First-principles data

1. a-Te65Sb22Se13: r2SCAN+rVV10 (remark: a learned potential made the glass) harmonic heat capacity (500 K) 0.206 J/(g K), harmonic heat capacity (600 K) 0.207 J/(g K)
2. a-Si0.46C0.54 (mass density 2.310 g cm⁻³): r2SCAN+rVV10 (remark: a learned potential made the glass) harmonic heat capacity (500 K) 1.04 J/(g K), harmonic heat capacity (600 K) 1.11 J/(g K)
3. a-Hf0.86Ti0.14O2: r2SCAN+rVV10 (remark: a learned potential made the glass) harmonic heat capacity (100 K) 0.120 J/(g K), harmonic heat capacity (150 K) 0.181 J/(g K), harmonic heat capacity (200 K) 0.230 J/(g K), harmonic heat capacity (250 K) 0.266 J/(g K), harmonic heat capacity (300 K) 0.293 J/(g K), harmonic heat capacity (400 K) 0.327 J/(g K)
4. a-S67Se19Ge14: r2SCAN+rVV10 (remark: a learned potential made the glass) harmonic heat capacity (100 K) 0.293 J/(g K), harmonic heat capacity (150 K) 0.373 J/(g K), harmonic heat capacity (200 K) 0.424 J/(g K), harmonic heat capacity (250 K) 0.456 J/(g K), harmonic heat capacity (300 K) 0.476 J/(g K), harmonic heat capacity (400 K) 0.500 J/(g K)
5. a-HfO2-ZrO2-Sc2O3 (40.7 mol% ZrO2 and 9.9 mol% Sc2O3, balance HfO2): r2SCAN+rVV10 (remark: a learned potential made the glass) harmonic heat capacity (500 K) 0.425 J/(g K), harmonic heat capacity (600 K) 0.439 J/(g K)
6. a-SiO2-Nb2O5-GeO2 (31 mol% GeO2 and 19 mol% Nb2O5, balance SiO2): r2SCAN+rVV10 (remark: a learned potential made the glass; the cells have voids) harmonic heat capacity (500 K) 0.689 J/(g K), harmonic heat capacity (600 K) 0.724 J/(g K)
7. W50B27Ta15Si8 amorphous alloy: DFT (r2SCAN) (remark: a learned potential made the glass) harmonic heat capacity (100 K) 0.101 J/(g K), harmonic heat capacity (150 K) 0.129 J/(g K), harmonic heat capacity (200 K) 0.147 J/(g K), harmonic heat capacity (250 K) 0.160 J/(g K), harmonic heat capacity (300 K) 0.169 J/(g K), harmonic heat capacity (400 K) 0.181 J/(g K)
8. amorphous Fe61B29Ti10: DFT (r2SCAN) (remark: a learned potential made the glass) harmonic heat capacity (100 K) 0.233 J/(g K), harmonic heat capacity (150 K) 0.343 J/(g K), harmonic heat capacity (200 K) 0.414 J/(g K), harmonic heat capacity (250 K) 0.461 J/(g K), harmonic heat capacity (300 K) 0.492 J/(g K), harmonic heat capacity (400 K) 0.530 J/(g K)